HSE gives neutral antisite Ti on the Ge sublattice (TiGe) in HfTiGe [P4/nmm] (24 atoms/cell) a density of electronic states g(E) within roughly 0.4 eV on either side of the Fermi level of 0.604 states/eV per atom.